Simulation summary

La4PdAg3 (P4/mmm), (110) surface, 5.3 Å film by r2SCAN -> E_surf 0.8 J/m²
Ti-Nb-V compound TiNbV₄ (F4̄3m), point defect Ta_Nb, 1 of 4 replaced by BLYP (remark: doubtful: it includes the strain energy of another functional's geometry) -> energy of substitution -0.1 eV
tantalum niobium chromium carbide (Ta₃Nb₂CrC₆) (P3m1), point defect Fe_Cr, 1 of 4 replaced by r2SCAN -> unit cell dimension a 3.150 Å, unit cell dimension c 15.15 Å, average distance from the dopant site to its 6 nearest neighbors 2.162 Å, change in average atomic volume -0.090 %
aluminum tantalum carbide (AlTaC₂) (P3m1), point defect Ga_Al, 1 of 9 replaced by HSE06 -> average DOS within approximately ±0.4 eV of the Fermi level 0.054 states/eV per atom
Cd4AsSe2I (I-42m), (100) surface, 12.4 Å film by HSE06 -> E_surf 0.3 J/m²
lanthanum platinum gallium nitride (LaPtGaN) (P4/nmm), neutral point defect Ga_Pt, 32-atom simulation cell, with respect to the elemental phases by r2SCAN -> defect formation enthalpy ΔHf 1.2 eV
(100) YFe₂BSi surface (I4mm), film thickness 5.6 Å by HSE06 -> average DOS within approximately ±0.2 eV of the Fermi level 0.293 states/eV per atom, largest local magnetic moment (spin contribution) 2.790 μ_B
Rh-Co compound RhCo₈ (I4/mmm) by r2SCAN -> average DOS within approximately ±0.4 eV of the Fermi level 0.788 states/eV per atom, spin polarization P close to the Fermi level -61.91 %, largest local magnetic moment (spin contribution) 1.983 μ_B
YSiTe₃ (P3̄1m), two-dimensional structure, 3-layer-thick film by r2SCAN+rVV10 -> E_vac − E_VBM 5.9 eV
Ti-Ta-Mn-Ir compound TiTaMnIr (F4̄3m), (110) surface, film thickness 6.5 Å by rMS-RPBEl -> average DOS within approximately ±0.2 eV of the Fermi level 0.782 states/eV per atom
scandium indium nitride (ScIn₂N₃) (P3̄m1) by r2SCAN -> me* 0.18 m0
Ge6Si5C (Cm) by MS-PBEl (remark: doubtful: it includes the strain energy of another functional's geometry) -> E_form 0.2 eV/atom
InGaSe3 (P21/m), sheet, 3 layers by rVV10 -> theoretical VBM–CBM gap 1.1 eV
ZnMnAsO (P4mm), neutral point defect Asᵢ, 32 atoms/cell by r2SCAN -> max. displacement of host atoms 0.291 Å
Nb-Pt-In compound NbPt₆In (P4/mmm), point defect W_Nb, 1 of 4 replaced by HSE03 -> average DOS within approximately ±0.4 eV of the Fermi level 0.362 states/eV per atom
(001) aragonite calcium carbonate surface, film thickness 7.9 Å by HISS -> theoretical direct gap Eg,dir 6.335 eV